compound; space group; system; theory; remark; result
quartz (SiO₂); P3₂21; complex of oxygen-site carbon and interstitial potassium, net spin 2 μB at charge +1 and 1 μB at charge 0, in a metastable form at charge +1; DFT-r2SCAN; such values missed their lab check; Franck–Condon shift d_FC in charge state 0, from the geometry of charge state +1 1.27 eV
bare Co(0001) surface; -; "surface Co atom (bonded to 9 Co, and to Hf of the adsorbate; 0.2 Å below the adsorbate-free surface's top heavy atom) beside intact adsorbed HfBr4, coverage 1.19 per nm²"; RPBE ΔSCF on r2SCAN+rVV10 geometries; "its lab check passed, but had no case like this; its calibration, in a metal, may not carry over; about the mean of a spin-split line"; E_B(Co 2p3/2) (E_F = 0, calibrated to one experimental line) 778.40 eV
a-In-Ga-O (cation ratio In:Ga = 1:1); -; "O atom (bonded to 1 In and 3 Ga; 3.97 Å from the defect) at an O vacancy holding two H (charge +2; as one H on metal and a hydroxyl; the missing O was bonded to 2 In and 1 Ga; nearest metals Ga at 1.8 Å, In at 2.3 Å, In at 2.9 Å, In at 3.7 Å and Ga at 3.7 Å)"; LAK on r2SCAN geometries; "such values missed their lab check; a learned potential made the glass"; ¹⁷O quadrupolar coupling constant C_Q 1.79 MHz
Al-V co-doped Pbcn HfO₂ (9.38 cat.% Al, 9.38 cat.% V); -; stress-free, one quasi-random Hf26Al3V3O64 cell; r2SCAN+rVV10; -; "effective coordination number around Al 5.3; average bond distance of Al to its bonded neighbors 1.920 Å; effective coordination number around Hf 5.7; average bond distance of Hf to its bonded neighbors 2.070 Å; effective coordination number around V 4.6; average bond distance of V to its bonded neighbors 1.827 Å"
interstitial Nb in a-SiCN:H with 39 at.% H; -; charge +1, Fermi level at mid-gap, mean over cells' lowest sites; DD-PBE0 on r2SCAN geometries; "not checked against measurements; the glass is a bond-switching model"; solution energy (atomic Nb reference) -3.67 eV
a-Ga-Zn-O (cation ratio Ga:Zn = 5:1); -; "O atom (bonded to 2 Ga and 1 Zn; 3.45 Å from the defect) at interstitial H (charge +1; as a hydroxyl; nearest metals Ga at 2.4 Å, Ga at 2.4 Å, Ga at 2.5 Å, Ga at 2.9 Å and Zn at 3.1 Å)"; LAK on r2SCAN geometries; "such values missed their lab check; a learned potential made the glass"; ¹⁷O quadrupolar coupling constant C_Q 4.95 MHz
first transition state in the aqueous cleavage of the Si-O bond of Si(OH)3-OPO(OH)2 (a cluster model of phosphosilicate glass) by F⁻ with NH4⁺; -; "3 further explicit waters, etchant at 1 mol/L, its parts already together, associative path; at this point: Si-F forms"; ωB97M-V/SMD//B3LYP-D4; -; "WBI(Si–O_leaving) 0.64; IAO-derived charge of the silicon center 1.93 e; partial charge on the leaving oxygen from intrinsic atomic orbital analysis -0.97 e; Wiberg index of the developing Si···F bond 0.21"
bare Au(111); -; ordered monolayer of the phosphonic acid C7H9O3P (R-PO(OH)2 → RPO3H* + ½ H2, R = benzyl), 3.92 molecules per nm², 2 per cell; r2SCAN+rVV10 on rev-vdW-DF2 geometries; "this kind of calculation missed its lab check; such changes were mostly too negative; without the herringbone reconstruction"; ΔΦ -0.53 eV
clean monoclinic HfO₂(-111) surface; -; "surface O atom (bonded to 3 Hf, and to Ga of the adsorbate; 0.3 Å below the adsorbate-free surface's top heavy atom) beside the adsorbed product of the step GaEt3 → GaEt2* + Et*, coverage 0.76 per nm²"; r2SCAN on r2SCAN+rVV10 geometries; the product may have lower forms; "Bader effective charge of oxygen in the ground state -1.37 e; atoms-in-molecules (AIM) charge on O with the core vacancy present and its charge counted -0.84 e"
Rh; Fm-3m; freestanding 1.21 nm (110) film, 9 atomic layers, with 9.8 H atoms/nm² adsorbed in an ordered layer on the top face, 300 K, current along [1-10], by projection on atomic spheres; DFT-r2SCAN; "magnetic here, unlike the bulk, perhaps spuriously; functionals differ widely on its moments"; "fraction of the ballistic conductance carried by layer 6 from the top 10.3 %; fraction of the ballistic conductance carried by layer 7 from the top 9.9 %; fraction of the ballistic conductance carried by layer 8 from the top 10.7 %; fraction of the ballistic conductance carried by layer 9 from the top 11.8 %"
a (001) superlattice of perovskite CaTiO3 and CaHfO3; -; 1 and 1 cation planes in turn, stress-free, space group P21; r2SCAN+rVV10; not checked against measurements; "average length of the bonds to calcium 2.452 Å; shortest Ca bond length 2.293 Å; effective number of nearest neighbors around Ca 7; maximum atomic displacement of Ca relative to its ideal position 0.34 Å; average length of the bonds to titanium 1.956 Å; shortest Ti bond length 1.883 Å"
the reaction CH3CH(CH3)OH* → CH3C(CH3)OH* + H* on Pt(111); -; -; rev-vdW-DF2; "this method missed its lab check; further bonds break past the saddle"; "activation barrier relative to the adsorbed reactant 0.49 eV; energy of the activated complex relative to the reactant in the gas phase -0.26 eV"
hafnium zirconium oxide HfZrO₄; Pc; complex of oxygen-site carbon and oxygen-site carbon, polar orthorhombic phase, Hf and Zr in alternate (001) planes, charge +1, spin 1/2, on the O site with 2 Hf and 2 Zr at a mean 2.19 Å and the O site with 2 Hf and 2 Zr at a mean 2.19 Å, about C1 symmetry, nucleus: Zr with 5 O at 2.04 to 2.25 Å and 2 C at 2.24 to 2.27 Å, 2.24 Å from the atom with the most spin; PBEsol on HSE06 geometries; "hardly checked against measurements for such a metal; this charge is never the stable one; the orbital term is left out, and may be large; the isotropic part lacks core polarization"; b(⁹¹Zr) (axial hf coupling, A∥ = a + 2b) -9.21 MHz
nickel silicide NiSi₂; -; open [11-2] step on the (111) surface, fluorite structure, unreconstructed, terrace ending in a whole Si-Ni-Si layer, one layer high, from the vicinal (597) surface with terraces 13.3 Å wide, lowest-energy edge termination in PBEsol at midway chemical potentials, whose least coordinated atom is Si with 5 neighbours, stoichiometric; DFT-PBEsol; -; "reduction in step energy per period due to relaxation 436 meV; number of missing neighbors within 2.80 Å per step period, in excess of those of the terraces 4; step-edge repeat length 6.60 Å; step height 3.11 Å"
bare Cu(111) surface; -; "Cl atom (in Cl4Ta; bonded to Ta) of the adsorbed product of the step TaCl5 → TaCl4* + Cl*, coverage 1.14 per nm²"; r2SCAN ΔSCF on r2SCAN+rVV10 geometries; "its lab check passed, but had no case like this; the product may have lower forms"; E_B(Cl 2p3/2) (E_F = 0, calibrated to one experimental line) 198.66 eV
diamond cubic Si; Fd-3m; complex of selenium on a lattice site and interstitial hydrogen, charge 0, spin 1/2, about C3v symmetry, nucleus: Si with 4 Si at 2.35 to 2.36 Å, 3.86 Å from the atom with the most spin, mean of 3 alike; r2SCAN on HSE06 geometries; "the cell is far too small for this state; the isotropic part lacks core polarization"; "isotropic hyperfine constant a(²⁹Si) -20.2 MHz; ²⁹Si anisotropic hyperfine parameter b (with A∥ = a + 2b) -0.72 MHz"
beta-Si3N4; P63/m; Tc on Si's site, charge -2, spin 1/2, about C1 symmetry, nucleus: Si with 4 N at 1.65 to 1.76 Å, 3.03 Å from the atom with the most spin; DFT-HSE06; -; "spin density integrated over the atom's Voronoi cell 0.015 electrons; local s-channel spin population (PAW-sphere projection) 0.004 electrons; PAW-sphere p spin population of the atom 0.003 electrons; d-projected spin magnetization within the atom's PAW sphere 0.003 electrons"
interstitial H in the subsurface of Si-terminated Mo₃Si(110); -; the most weakly bound atom of an adsorbed layer of 10.3 H atoms/nm² (7 per cell), with the others left on the surface, most stable site 2.15 to 4.3 Å deep; rev-vdW-DF2; -; "height h of H above the top atoms of the bare surface -4.08 Å; closest hydrogen–molybdenum contact distance 1.80 Å; r(H···H) to the closest other H in the layer 5.06 Å; atoms-in-molecules (AIM) charge of hydrogen -0.45 e"
gaseous SnMe2(NMe2); -; name: (dimethylamido)dimethyltin; binary-encounter-Bethe (BEB) theory on G0W0 levels//ωB97X-D3(BJ); not checked against measurements; "total electron ionization cross section at 50 eV 19.5 Å²; total electron ionization cross section at 70 eV 20.1 Å²; total electron ionization cross section at 100 eV 19.2 Å²; total electron ionization cross section at 200 eV 14.7 Å²; total electron ionization cross section at 500 eV 8.42 Å²; total electron ionization cross section at 1000 eV 5.05 Å²"
Ga vacancy near the SiO₂/GaN(1-100) interface; -; 1.5 Å into the GaN from interface 2, at a site bonded to 4 N; DFT-r2SCAN; "one site in one model; not converged with the cell's size; the same calculation in HSE06 missed its lab check"; U_eff (q = -2) 0.85 eV
hexagonal GaN; -; complex of nitrogen-site arsenic and gallium-site iron, charge -1, spin 2, about C1 symmetry, nucleus: Ga with 4 N at 1.91 to 1.96 Å, 3.15 Å from the atom with the most spin, mean of 2 alike; PBEsol on HSE06 geometries; the isotropic part lacks core polarization; "A_iso(⁶⁹Ga) 20.1 MHz; ⁶⁹Ga anisotropic hyperfine parameter b (A∥ = a + 2b) 0.98 MHz"
gas-phase dissociation MgCp(iPr) → Mg(iPr) + Cp; -; -; ωB97M-V//ωB97X-D3(BJ); not checked against measurements; bond dissociation energy (BDE) at 0 K 3.59 eV
oxygen vacancy near the a-ZrO₂/a-Al₂O₃ interface; -; 0.1 Å into the amorphous Al2O3 from interface 1; TASK; "one site in one model; one charge is only metastable; the glass itself may hold the carrier; the defect moves or rebonds away from this site; a nearby site is lower; a lower state of another sort isn't counted; the same calculation in HSE06 missed its lab check"; trap energy E_T − E_V for the +1/0 transition, with respect to the a-ZrO₂ valence band 5.38 eV
a-In–Ga–Zn–O with cation ratio In:Ga:Zn = 1:4:1; -; Ga atom (bonded to 5 O at 1.83 to 2.18 Å), defect-free, quenched sample 7; HSE06 on r2SCAN geometries; "such values missed their lab check; a learned potential made the glass"; NQCC C_Q for Ga-71 -33.2 MHz